LDA on r2SCAN+rVV10 geometries gives a shorted capacitor of polar (Pca21) Hf0.5Zr0.5O2 (001) between W(110) electrodes (8 cation planes thick, ordered alloy, bcc W strained to fit the film, abrupt single-domain model, polarization counted from cubic fluorite, with 1/2 O removed and 1/2 F added for each outermost cation at its top interface, at the top electrode) (remark: the same calculation in r2SCAN+rVV10 missed its lab check; includes any change in the interface's bonding) a change in electron Schottky barrier height on polarization reversal (P away from minus toward the electrode) of -0.53 eV.
RPBE on r2SCAN+rVV10 geometries gives a shorted capacitor of polar (Pca21) Hf0.5Zr0.5O2 (001) between Cu(001) electrodes (8 cation planes thick, ordered alloy, fcc Cu strained to fit the film, abrupt single-domain model, polarization counted from cubic fluorite) (remark: the same calculation in r2SCAN+rVV10 missed its lab check; includes any change in the interface's bonding) a change in electron Schottky barrier height on polarization reversal (P away from minus toward the electrode) of -0.34 eV.
RPBE on r2SCAN+rVV10 geometries predicts that a short-circuited TiN(111)/ZrO$_2$(001)/TiN(111) capacitor with a polar Pca2_1 film and Ti-terminated electrodes (8 cation planes thick, rock-salt TiN strained to fit the film, abrupt single-domain model, polarization counted from cubic fluorite, with 1/2 O removed for each outermost cation at its top interface, at the top electrode) (remark: the same calculation in r2SCAN+rVV10 missed its lab check; a band edge is near the Fermi level in r2SCAN+rVV10, so carriers may spill into the film; electrons in the film probably pin an interface's barrier; includes any change in the interface's bonding) has a change in electron Schottky barrier height on polarization reversal (P away from minus toward the electrode) of 0.52 eV.
PBEsol with a finer k-mesh on r2SCAN+rVV10 geometries predicts that a TaC(110)/FE-Hf$_{0.5}$Zr$_{0.5}$O$_2$(001) (Pca2_1)/TaC(110) junction at zero bias (short circuit) (t$_{FE}$ = 8 cation layers, ordered cations, B1-TaC strained to the FE lattice, abrupt monodomain model, P vs. cubic fluorite) (remark: the same calculation in r2SCAN+rVV10 missed its lab check; includes any change in the interface's bonding) has a change in electron Schottky barrier height on polarization reversal (P away from minus toward the electrode) of 1.19 eV.
LDA on r2SCAN+rVV10 geometries gives a shorted capacitor of wurtzite Al$_{0.67}$Sc$_{0.33}$N (0001) between a tungsten (110) bottom electrode and an aluminum (111) top electrode (8 cation planes thick, ordered alloy with zigzag chains of the rarer cation, bcc W and fcc Al strained to fit the film, abrupt single-domain model, at the bottom electrode) (remark: the same calculation in r2SCAN+rVV10 missed its lab check; an electrode reconstructed; includes any change in the interface's bonding) a change in electron Schottky barrier height on polarization reversal (P away from minus toward the electrode) of -0.52 eV.
PBEsol on r2SCAN+rVV10 geometries gives a short-circuited TaN(111)/Hf$_{0.5}$Zr$_{0.5}$O$_2$(001)/TaN(111) capacitor with a polar Pca2_1 film and Ta-terminated electrodes (8 cation planes thick, ordered alloy, rock-salt TaN strained to fit the film, abrupt single-domain model, polarization counted from cubic fluorite, with 1/2 H added for each outermost cation at its top interface, at the bottom electrode) (remark: the same calculation in r2SCAN+rVV10 missed its lab check; an electrode reconstructed; includes any change in the interface's bonding) a change in electron Schottky barrier height on polarization reversal (P away from minus toward the electrode) of -0.74 eV.
TASK on r2SCAN+rVV10 geometries gives a slab of Pca2_1 ZrO$_2$(111) in contact on both sides with the (111) surface of short-circuited silver electrodes (monodomain ferroelectric 6 cation layers thick, fcc Ag strained to be commensurate with it, sharp interfaces, zero of polarization at cubic fluorite) (remark: the same calculation in r2SCAN+rVV10 missed its lab check; the electrode is strained by up to 6.2%; includes any change in the interface's bonding) a change in electron Schottky barrier height on polarization reversal (P away from minus toward the electrode) of 0.55 eV.
PBEsol on r2SCAN+rVV10 geometries predicts that a short-circuited TiN(111)/Hf$_{0.5}$Zr$_{0.5}$O$_2$(001)/TiN(111) capacitor with a polar Pca2_1 film and Ti-terminated electrodes (8 cation planes thick, ordered alloy, rock-salt TiN strained to fit the film, abrupt single-domain model, polarization counted from cubic fluorite, with Y in place of all the outermost cations and 1/2 O removed for each outermost cation at its top interface, at the top electrode) (remark: the same calculation in r2SCAN+rVV10 missed its lab check; includes any change in the interface's bonding) has a change in electron Schottky barrier height on polarization reversal (P away from minus toward the electrode) of 1.17 eV.
PBEsol with a finer k-mesh on r2SCAN+rVV10 geometries predicts that a short-circuited Mo(110)/Hf$_{0.5}$Zr$_{0.5}$O$_2$(001)/Mo(110) capacitor with a polar Pca2_1 film (8 cation planes thick, ordered alloy, bcc Mo strained to fit the film, abrupt single-domain model, polarization counted from cubic fluorite, with Mo in place of all the outermost cations and 1 O added for each outermost cation at its top interface, at the bottom electrode) (remark: the same calculation in r2SCAN+rVV10 missed its lab check; sensitive to spin; includes any change in the interface's bonding) has a change in electron Schottky barrier height on polarization reversal (P away from minus toward the electrode) of 0.21 eV.
PBEsol on r2SCAN+rVV10 geometries gives a shorted capacitor of polar (Pca21) Hf0.5Zr0.5O2 (001) between O-ended IrO2(100) electrodes (8 cation planes thick, ordered alloy, rutile IrO2 strained to fit the film, abrupt single-domain model, polarization counted from cubic fluorite, with 1/2 O added and 1/2 H added for each outermost cation at its top interface, at the bottom electrode) (remark: the same calculation in r2SCAN+rVV10 missed its lab check; sensitive to spin; includes any change in the interface's bonding) a change in electron Schottky barrier height on polarization reversal (P away from minus toward the electrode) of 1.84 eV.
LDA on r2SCAN+rVV10 geometries gives a short-circuited CoSi$_2$(001)/Hf$_{0.5}$Zr$_{0.5}$O$_2$(001)/CoSi$_2$(001) capacitor with a ferroelectric Pca2_1 film and Si-terminated electrodes (8 cation planes thick, ordered alloy, fluorite-type CoSi2 strained to fit the film, abrupt single-domain model, polarization counted from cubic fluorite, with 1/2 N added for each outermost cation at its top interface, at the bottom electrode) (remark: the same calculation in r2SCAN+rVV10 missed its lab check; the electrode is strained by up to 5.1%; includes any change in the interface's bonding) a change in electron Schottky barrier height on polarization reversal (P away from minus toward the electrode) of -0.09 eV.
RPBE on r2SCAN+rVV10 geometries predicts that a shorted capacitor of wurtzite Zn0.67Mg0.33O (0001) between Ta(110) electrodes (8 cation planes thick, ordered alloy with zigzag chains of the rarer cation, bcc Ta strained to fit the film, single domain) (remark: the same calculation in r2SCAN+rVV10 missed its lab check; an interface reacted; carriers spilled into the film in r2SCAN+rVV10, so barriers and fields reflect a pinned band edge, not the interface; includes any change in the interface's bonding) has a change in electron Schottky barrier height on polarization reversal (P away from minus toward the electrode) of -0.07 eV.
LDA on r2SCAN+rVV10 geometries gives a shorted MIM structure with iridium-terminated IrAl(001) plates and a (001)-oriented P4mm PbZr$_{0.5}$Ti$_{0.5}$O$_3$ insulator (16 cation planes thick, ending in (Zr,Ti)O2 below and PbO above, ordered alloy, CsCl-type IrAl strained to fit the film, abrupt single-domain model, at the top electrode) (remark: the same calculation in r2SCAN+rVV10 missed its lab check; the electrode is strained by up to 5.7%; sensitive to the k-mesh; carriers spilled into the film in r2SCAN+rVV10, so barriers and fields reflect a pinned band edge, not the interface; includes any change in the interface's bonding) a change in electron Schottky barrier height on polarization reversal (P away from minus toward the electrode) of 0.21 eV.
PBEsol with a finer k-mesh on r2SCAN+rVV10 geometries predicts that a parallel-plate capacitor of wurtzite-type Al$_{0.67}$Sc$_{0.33}$N(0001) with both Pt(111) plates grounded (8 cation planes thick, ordered alloy with zigzag chains of the rarer cation, fcc Pt strained to fit the film, abrupt single-domain model, with Ga in place of all the outermost cations at its top interface, at the bottom electrode) (remark: the same calculation in r2SCAN+rVV10 missed its lab check; includes any change in the interface's bonding) has a change in electron Schottky barrier height on polarization reversal (P away from minus toward the electrode) of -0.40 eV.
PBEsol on r2SCAN+rVV10 geometries predicts that a slab of Pca2_1 Hf$_{0.5}$Zr$_{0.5}$O$_2$(111) in contact on both sides with the (111) surface of short-circuited platinum electrodes (6 cation planes thick, ordered alloy, fcc Pt strained to fit the film, abrupt single-domain model, polarization counted from cubic fluorite, with 1 O added for each outermost cation at its top interface, at the bottom electrode) (remark: the same calculation in r2SCAN+rVV10 missed its lab check; an electrode reconstructed; includes any change in the interface's bonding) has a change in electron Schottky barrier height on polarization reversal (P away from minus toward the electrode) of 0.18 eV.
TASK on r2SCAN+rVV10 geometries predicts that a short-circuited Re(0001)/ZrO$_2$(111)/Re(0001) capacitor with a polar Pca2_1 film (thickness 6 cation layers, hcp-Re strained to the film's in-plane lattice, single domain, abrupt interfaces, cubic fluorite as the polarization reference) (remark: the same calculation in r2SCAN+rVV10 missed its lab check; includes any change in the interface's bonding) has a change in electron Schottky barrier height on polarization reversal (P away from minus toward the electrode) of 0.26 eV.
LDA on r2SCAN+rVV10 geometries predicts that a shorted capacitor of polar (Pca21) HfO2 (001) between W(110) electrodes (8 cation planes thick, bcc W strained to fit the film, abrupt single-domain model, polarization counted from cubic fluorite, with 1/2 O removed for each outermost cation at its top interface, at the top electrode) (remark: the same calculation in r2SCAN+rVV10 missed its lab check; includes any change in the interface's bonding) has a change in electron Schottky barrier height on polarization reversal (P away from minus toward the electrode) of 0.31 eV.
RPBE on r2SCAN+rVV10 geometries gives a short-circuited HfN(111)/HfO$_2$(001)/HfN(111) capacitor with a polar Pca2_1 film and Hf-terminated electrodes (thickness: 8 cation planes, electrodes: HfN (B1) strained to the film, model: abrupt single-domain, P reference: cubic fluorite) (remark: the same calculation in r2SCAN+rVV10 missed its lab check; the electrode is strained by up to 5.8%; includes any change in the interface's bonding) a change in electron Schottky barrier height on polarization reversal (P away from minus toward the electrode) of -0.71 eV.
r2SCAN+rVV10 gives a short-circuited MoN(0001)/HfO$_2$(001)/MoN(0001) capacitor with a polar Pca2_1 film and Mo-terminated electrodes (single-domain slab with 8 cation planes, MoN in the NiAs structure strained to fit it, atomically abrupt interfaces, polarization measured from the cubic fluorite structure) (remark: this method missed its lab check; the electrode is strained by up to 5.7%; includes any change in the interface's bonding) a change in electron Schottky barrier height on polarization reversal (P away from minus toward the electrode) of -0.63 eV and an effective screening length λ$_{eff}$ of -0.046 Å.
LDA on r2SCAN+rVV10 geometries gives a parallel-plate capacitor of wurtzite-type Al$_{0.67}$Sc$_{0.33}$N(0001) with both Mo(110) plates grounded (8 cation planes thick, ordered alloy with zigzag chains of the rarer cation, bcc Mo strained to fit the film, single domain, with Ti in place of the metal of the electrode's first plane at its top interface, at the top electrode) (remark: the same calculation in r2SCAN+rVV10 missed its lab check; an interface reacted; includes any change in the interface's bonding) a change in electron Schottky barrier height on polarization reversal (P away from minus toward the electrode) of -0.26 eV.
LDA on r2SCAN+rVV10 geometries gives a short-circuited Rh(111)/ZrO$_2$(001)/Rh(111) capacitor with a polar Pca2_1 film (monodomain ferroelectric 8 cation layers thick, fcc Rh strained to be commensurate with it, sharp interfaces, zero of polarization at cubic fluorite) (remark: the same calculation in r2SCAN+rVV10 missed its lab check; includes any change in the interface's bonding) a change in electron Schottky barrier height on polarization reversal (P away from minus toward the electrode) of -0.64 eV.